First-principles data

CuAgIr4 (Amm2), ε_[010] = +1.2%, uniaxial | DFT-LDA | density of states within about 0.2 eV of the Fermi level: 1.295 states/eV per atom
ZnNi2Y (Pmma) | PBEsol+SOC | density of states within about 0.2 eV of the Fermi level: 0.711 states/eV per atom
GaIn4Sb5 (R-3m), 1 GPa | DFT (PBEsol) | density of states within about 0.2 eV of the Fermi level: 0.561 states/eV per atom
PtAuAg2 (R-3m) | BEEF-vdW | density of states within about 0.2 eV of the Fermi level: 0.345 states/eV per atom | mean Fermi velocity: 9.575 10⁵ m/s
ReMoS2Te2 (P-6m2) | DFT-LDA | density of states within about 0.2 eV of the Fermi level: 0.340 states/eV per atom
In5Cu (P4/mmm) | DFT-LDA (remark: doubtful) | density of states within about 0.2 eV of the Fermi level: 0.432 states/eV per atom
Mn6ZnGe (P-6m2) | BEEF-vdW | density of states within about 0.2 eV of the Fermi level: 1.401 states/eV per atom | spin polarisation near the Fermi level: 46.16 % | largest spin moment on one atom: 1.361 μB
Cd5SrP4 (P-3m1) | SOGGA | density of states within about 0.2 eV of the Fermi level: 0.091 states/eV per atom
bismuth triselenide (Bi2Se3) (R-3m), 2 GPa | vdW-DF | density of states within about 0.2 eV of the Fermi level: 0.354 states/eV per atom
TiZr3As4 (P3m1) | r2SCAN+SOC | density of states within about 0.2 eV of the Fermi level: 0.358 states/eV per atom
Pb2Hf2C (R-3m) | DFT (PBEsol) | density of states within about 0.2 eV of the Fermi level: 0.609 states/eV per atom
GaZnLiRh (Pm), ε_[001] = +1.5%, uniaxial | r2SCAN meta-GGA | density of states within about 0.2 eV of the Fermi level: 0.265 states/eV per atom | energy relative to the unstrained cell: 1.277 meV/atom | uniaxial stress, positive in tension: 2.072 GPa
MnFe3C4 (Pmm2), on the lattice of MnFe3B4 | HISS (remark: doubtful: a control may not isolate what it is meant to, or may not be quite as described) | density of states within about 0.2 eV of the Fermi level: 0.253 states/eV per atom | spin polarisation near the Fermi level: 34.92 % | largest spin moment on one atom: 3.163 μB
BaAg2MnS4 (I222) | optB88-vdW | density of states within about 0.2 eV of the Fermi level: 0.371 states/eV per atom | spin polarisation near the Fermi level: 87.33 % | largest spin moment on one atom: 2.942 μB
ZrPt2S2Se4 (P3m1) | rev-vdW-DF2 | density of states within about 0.2 eV of the Fermi level: 0.150 states/eV per atom
Ca3Cd4In2 (C2/m) | r2SCAN meta-GGA | density of states within about 0.2 eV of the Fermi level: 0.384 states/eV per atom
Sn3Mg4 (Immm), 2 GPa | r2SCAN+SOC | density of states within about 0.2 eV of the Fermi level: 0.360 states/eV per atom
In4AgTa5 (P4/mmm), 8 GPa | r2SCAN meta-GGA | density of states within about 0.2 eV of the Fermi level: 0.505 states/eV per atom
Mg2Ni2Ga3 (C2/m), on the lattice of Mg2Ir2Ga3 | DFT (PBEsol) | density of states within about 0.2 eV of the Fermi level: 0.352 states/eV per atom
rutile tantalum(IV) oxide (P42/mnm), under biaxial strain of -1.2% in the (110) plane | r2SCAN-L | density of states within about 0.2 eV of the Fermi level: 0.356 states/eV per atom | energy relative to the unstrained cell: 7.712 meV/atom | mean in-plane stress, positive in tension: -8.376 GPa
V2FeCu5 (P-4m2) | DFT-LDA (remark: doubtful: the average over energy may be far from the value at the Fermi level itself, and can even change the other way) | density of states within about 0.2 eV of the Fermi level: 0.862 states/eV per atom
tantalum disulphide (TaS2) (R3m), 6 GPa | HSE06+D3(BJ) | density of states within about 0.2 eV of the Fermi level: 0.555 states/eV per atom | mean Fermi velocity: 3.795 10⁵ m/s | shear modulus (Hill average): 62.34 GPa | Young's modulus (Hill average): 155.7 GPa | elastic constant C11: 267.0 GPa | elastic constant C12: 87.59 GPa
CuGe4Se3Te2 (I4mm), at 3 GPa | DFT (PBEsol) | density of states within about 0.2 eV of the Fermi level: 0.356 states/eV per atom
AlIn3NSb3 (P3m1), in the In3AlNAs3 lattice | WC | density of states within about 0.2 eV of the Fermi level: 0.172 states/eV per atom
TaRuPb2O6 (P4/mmm) | r2SCAN+SOC | density of states within about 0.2 eV of the Fermi level: 0.214 states/eV per atom | largest spin moment on one atom: 0.769 μB | largest orbital moment on one atom, in size: 0.033 μB
HfPd2In (P4/mmm), -0.75% uniaxial strain along [100] | r2SCAN meta-GGA | density of states within about 0.2 eV of the Fermi level: 0.460 states/eV per atom | mean Fermi velocity: 4.436 10⁵ m/s | energy relative to the unstrained cell: 0.290 meV/atom | uniaxial stress, positive in tension: -0.648 GPa
Mg5Sr (P6/mmm) | DFT-LDA | density of states within about 0.2 eV of the Fermi level: 0.570 states/eV per atom
Ir3Sc4 (R-3m), ε = +1% along [11-20], all other strain components zero | r2SCAN meta-GGA | density of states within about 0.2 eV of the Fermi level: 0.590 states/eV per atom | energy relative to the unstrained cell: 1.242 meV/atom | uniaxial stress, positive in tension: 2.050 GPa
In3AuCo2Ni4 (Pm) | DFT-LDA | density of states within about 0.2 eV of the Fermi level: 1.212 states/eV per atom | spin polarisation near the Fermi level: -54.17 % | largest spin moment on one atom: 1.652 μB
Cu3Pt2Co2 (C2/m) | HSE06 hybrid DFT | density of states within about 0.2 eV of the Fermi level: 0.306 states/eV per atom | spin polarisation near the Fermi level: -25.42 % | largest spin moment on one atom: 2.335 μB
CoPdNi (Imm2), +1.6% biaxial strain in the (001) plane | DFT (PBEsol) | density of states within about 0.2 eV of the Fermi level: 0.962 states/eV per atom | mean Fermi velocity: 3.117 10⁵ m/s | spin polarisation near the Fermi level: -69.80 % | largest spin moment on one atom: 1.873 μB | magnetocrystalline anisotropy (positive for an easy axis): 0.020 meV/atom | magnetocrystalline anisotropy per volume (positive for an easy axis): 0.260 MJ/m³
AlCuNb (Imma), in the ZrCuAl lattice | HSE06 hybrid DFT | density of states within about 0.2 eV of the Fermi level: 0.456 states/eV per atom | shear modulus (Hill average): 68.38 GPa | Young's modulus (Hill average): 164.4 GPa | Poisson's ratio (Hill average): 0.203 | longitudinal speed of sound in a polycrystal: 5.444 km/s | transverse speed of sound in a polycrystal: 3.325 km/s